* aqueous In(OH)<sub>2</sub>(H<sub>2</sub>O)-PH<sub>2</sub> + HF reaction (In–P cleavage, InP cluster model), no further explicit waters, etchant at 1 mol/L, a path on which the metal first binds the new group: ωB97M-V/SMD//B3LYP-D4 (remark: this method missed its lab check; includes the metal's uptake of water; the metal may hold too few waters) electronic energy ΔE of the prereaction complex referenced to the free reactants -72.1 kJ mol⁻¹, electronic energy of the first transition state relative to the separated reactants (2 H transfers) 26.6 kJ/mol, electronic energy of the first intermediate relative to the separated reactants (with the bond whole and no new group other than water on the metal) -7.3 kJ/mol, electronic energy of the second transition state relative to the separated reactants (In-F forms and H transfer) 3.7 kJ/mol, second-intermediate electronic energy (bond not yet cleaved, incoming non-water group coordinated to the metal, zero at infinitely separated reactants) -43.1 kJ mol⁻¹, TS3 electronic energy (In-P bond breaks, vs. free reactants) -21.8 kJ mol⁻¹
* fluorinated bixbyite Y<sub>2</sub>O<sub>3</sub>(111) with 3.1 F/nm², reaction Y* + 3 F* + 3 Hacac(g) → Y vacancy + Y(acac)3(g) + 3 HF(g) at a top Y atom (originally bonded to 3 O and 3 F), 1.94 nm² cell: rev-vdW-DF2//r2SCAN+rVV10 (remark: r2SCAN+rVV10 missed its lab check on which materials etch) energy change of the overall reaction per etched atom 6.74 eV
* NH<sub>3</sub>* → NH<sub>2</sub>* + H* on Ru(0001) precovered with 9.8 NH/nm², 1.02 nm² cell: harmonic transition-state theory on rev-vdW-DF2 (remark: this method missed its lab check on clean surfaces' barriers; the layer rearranges into a higher form than its reference, and a lower one may exist) log10 k<sub>f</sub>(200 °C) in s⁻¹ 2.5, log10 k<sub>f</sub>(300 °C) in s⁻¹ 4.4, log10 k<sub>f</sub>(400 °C) in s⁻¹ 5.8, log10 of the backward rate constant in site⁻¹ s⁻¹ at 300 °C and unit coverages 7.3, log10 γ (reaction probability per gas-phase collision with the surface, no blocking by the layer, 300 °C) -7.7
* cubic AlNi in Pm-3m, substitutional Sc on the Al sublattice at an anti-phase boundary on (110), with a shift of 1/2[1-11], after sliding sideways from the ideal structure: RPBE on r2SCAN geometries (remark: not checked against measurements) E<sub>seg</sub> at the site nearest the fault plane, negative for binding -0.106 eV
* gas-phase dissociative electron attachment e⁻ + GeCl3(OSiMe3) → GeCl2(OSiMe3)⁻ + Cl: PBE0-D3(BJ)//ωB97X-D3(BJ) (remark: not checked against measurements) thermodynamic threshold energy at 0 K 0.36 eV
* Al(111) at a terrace loading of 0.9 I/nm², etch step *AlI2 + *I → AlI3(g) (the Al is an adatom, and takes I from the terrace), 1.10 nm² cell: r2SCAN+rVV10 zero-point energy correction to the barrier height 0.00 eV, zero-point correction to the reaction energy to the separated products 0.00 eV
* hexagonal Cd<sub>2</sub>Lu in P6/mmm, r2SCAN structure: DFT-HSE06 (remark: the lattice has imaginary phonons at 295 K in one or more functionals) specific Sharvin conductance, (0001) plane 0.816 ×10¹⁵ S/m², specific Sharvin conductance, (10-10) plane 0.588 ×10¹⁵ S/m², specific Sharvin conductance, (11-20) plane 0.606 ×10¹⁵ S/m², specific Sharvin conductance, (10-11) plane 0.789 ×10¹⁵ S/m²
* the gas-phase dissociative electron attachment e⁻ + Al(OMe)3 → Al(OMe)2 + OCH3⁻: ωB97M-V//ωB97X-D3(BJ) (remark: not checked against measurements) thermodynamic threshold energy at 0 K 3.47 eV
* pristine Co(0001), reaction [C2H3O2]* + MoO2Cl2 → Cl* + [C2H3O2]MoO2Cl* at a full inhibitor layer of acetic acid (bound by AcOH → C2H3O2* + ½ H2; 6.8 per nm²), 1.47 nm² cell, gas at 10 Pa: transition-state theory on rev-vdW-DF2//r2SCAN+rVV10 (remark: not checked against measurements; no saddle was found; the adsorbed precursor is ionized, so this holds only at about one per cell; the product can fall back, so it assumes a further step that takes 1 s; the products lie above the transition state; with estimated vibrations) log10 of net reaction events per site per second at 250 °C, disregarding competing reactions -12.9, log10 of net reaction events per site per second at 400 °C, disregarding competing reactions -13.0, log10 of net reaction events per site per second at 550 °C, disregarding competing reactions -13.0
* a-HfO<sub>2</sub> with a surface OH coverage of 6.7 per nm², reaction O-H* + AsH3 → O-AsH2* + H2, 1.19 nm² cell, gas at 10 Pa: transition-state theory on HSE06-D3(BJ)//r2SCAN+rVV10 (remark: r2SCAN+rVV10 missed its lab check on sticking probabilities; a lower path may exist; one patch of a glass that a learned potential made; with estimated vibrations) Arrhenius parameter E<sub>a</sub> for the rate constant from the adsorbed state at 250 °C 2.36 eV, log10 k<sub>fwd</sub> (k<sub>fwd</sub> in s⁻¹, adsorbed reactant) at 250 °C -11.0, log10(k<sub>rev</sub>/s⁻¹) at 250 °C 0.0, lg of the reactive collision probability at the surface at 250 °C -20.2
* monoclinic Ga<sub>2</sub>O<sub>3</sub>, C<sub>i</sub>, charge +3, spin 1/2, about Cs symmetry, nucleus: Ga with 4 O at 1.79 to 1.97 Å, 2.4 Å from the atom with the most spin, mean of 2 alike: PBEsol on HSE06 geometries (remark: this charge is never the stable one; the isotropic part lacks core polarization) ⁶⁹Ga isotropic hyperfine coupling -27.9 MHz, dipolar hyperfine coupling T(⁶⁹Ga) (A∥ = A<sub>iso</sub> + 2T) 3.68 MHz
* Pd5CdSe in P4/mmm, r2SCAN structure: PBEsol + Boltzmann transport with a constant mean free path (remark: the same calculation in r2SCAN missed its lab check) apparent carrier concentration from the magnitude of the mean Hall coefficient at 295 K 4.77 ×10²² cm⁻³, 295 K Hall mobility per nm of MFP 0.511 cm² V⁻¹ s⁻¹
* amorphous In-Ga-Zn oxide (In:Ga:Zn = 2:2:1), In atom (bonded to 6 O; 2.63 Å from the defect) at interstitial H (charge +1; as a hydroxyl; nearest metals In at 2.3 Å, Ga at 2.6 Å, In at 2.6 Å, In at 2.7 Å and Ga at 2.9 Å): LAK on r2SCAN geometries (remark: such values missed their lab check, which had only other elements; a learned potential made the glass) C_Q (e²qQ/h) of ¹¹⁵In -196 MHz
* gaseous MoO(NH2)⁻, triplet, anion of: amidooxomolybdenum: PBE0-D3(BJ)//ωB97X-D3(BJ) (remark: the singlet is spin-contaminated, so the true gap is probably about twice this) E<sub>el</sub>(S = 0) − E<sub>el</sub>(S = 1) 0.28 eV
* first transition state in the aqueous cleavage of the Si-O bond of SiF3-OSi(OH)3 (a cluster model of SiO2) by NH2OH (by its O), 3 further explicit waters, etchant at 1 mol/L, associative path; at this point: Si-O forms and H transfer: ωB97M-V/SMD//B3LYP-D4 bond order (Wiberg) of the Si–O linkage to the departing fragment 0.76, central Si atomic charge (IAO) 2.07 e, net atomic charge of the leaving O from IAO population analysis -1.02 e, Si-O Wiberg bond order (forming bond) 0.24
* monoclinic AlCu in C2/m, vacancy-mediated Cu self-diffusion jump, 2.62 Å jump with fractional vector 0.13, -0.5, -0.01, from the 4i Cu site whose nearest neighbor is Al at 2.38 Å to the 4i Cu site whose nearest neighbor is Al at 2.49 Å, cell with β = 125°: LAK + a wind-force scattering model (remark: the same calculation in r2SCAN missed its lab check) wind effective charge–resistivity product K for current along the hop direction (negative if the atom is pushed with the electrons) -80 micro-ohm cm
* inward transport of atomic chlorine at the RuAl (100) facet terminated by aluminum, 1.4 Cl atoms/nm², from its most stable site up to 2.15 Å deep to that 2.15 to 4.3 Å deep: rev-vdW-DF2 (remark: not checked against measurements; a host atom moved far off its site; the saddle leads to a state with a displaced host atom) energy barrier for the entire pathway, neglecting zero-point vibrational energy 1.31 eV, ΔZPE‡ 0 eV, attempt frequency at 300 °C 3.3e+12 s⁻¹
* Σ21 (111) twist grain boundary in fluorite CoSi2: RPBE (remark: not checked against measurements; may include another fault beside the boundary; a lower structure may exist) GB energy 0.886 J m⁻²
* MoS + F⁻ channel of DEA to gaseous MoSF: ωB97M-V//ωB97X-D3(BJ) (remark: not checked against measurements) thermodynamic threshold energy at 0 K 2.32 eV
* a-In-Ga-O (cation ratio In:Ga = 1:5), O atom (bonded to 2 In and 2 Ga; 3.84 Å from the defect) at interstitial H (charge -1; as a hydroxyl; nearest metals Ga at 2.4 Å, Ga at 2.7 Å, In at 2.7 Å, Ga at 2.9 Å and Ga at 3.6 Å): DFT-r2SCAN (remark: such values missed their lab check; a learned potential made the glass; metals trap two of the electrons, and in HSE06 such forms are almost never as stable as charge +1; includes a lasting rearrangement of the glass) electric quadrupole coupling constant C_Q of the O-17 nucleus -3.23 MHz, asymmetry η<sub>Q</sub> of the quadrupole coupling tensor 0.63
* AlN, Ga<sub>Al</sub>–V<sub>N</sub>, charge -1, atom: Al with 3 N at 1.90 to 1.96 Å, 1.8 Å from the defect: r2SCAN ΔSCF (remark: such values missed their lab check, which had only other elements) Al 2p binding energy shift with respect to the pristine bulk -0.95 eV, initial-state term of ΔE<sub>B</sub>(Al 2p) (defective minus perfect crystal) -0.28 eV, screening contribution to the Al 2p binding-energy shift with respect to the pristine crystal -0.67 eV
* Br/Cu(110) with 11.2 Br atoms nm⁻² adsorbed on the originally clean surface, removal of one surface atom as CuBr2(g), 0.72 nm² cell: r2SCAN+rVV10 (remark: not checked against measurements; a rebuilt layer, which a real surface needn't reach; an upper bound) energy cost of removal at the easiest site found, with any ligands abstracted from the surface 1.63 eV
* TS of the oxidative addition Rh(CH<sub>2</sub>CHCH<sub>2</sub>)(CO)(g) + Si<sub>2</sub>H<sub>6</sub>(g) → Rh(CH<sub>2</sub>CHCH<sub>2</sub>)(SiH<sub>3</sub>)<sub>2</sub>(CO)(g), singlet path: ωB97X-D3(BJ) magnitude of ν<sub>imag</sub> 135 1/cm, Rh···H separation in the additional bonding contact between the reactants 1.96 Å, Mayer bond order of the extra rhodium–hydrogen bond connecting the two reactant fragments 0.22, Hirshfeld charge of the first reactant fragment 0.11 e
* a-Si<sub>3</sub>N<sub>4</sub> slab terminated by NH<sub>2</sub> (4.3 nm⁻²) and NH (4.3 nm⁻²), reaction [C2H3O2]* + Mo(cht)(CO)3 → [C2H3O2]Mo(cht)(CO)2* + CO (Mo(cht)(CO)3 = tricarbonyl(cycloheptatriene)molybdenum) at a full inhibitor layer of acetic acid (bound by AcOH + NH2* → C2H3O2* + NH3; 4.3 per nm²), 1.16 nm² cell: r2SCAN+rVV10 (remark: an unconfirmed saddle; one patch of a glass that a learned potential made; the slab has a lower form) reacting Mo···O separation at the transition state 2.38 Å, reacting Mo···C separation at the transition state 2.71 Å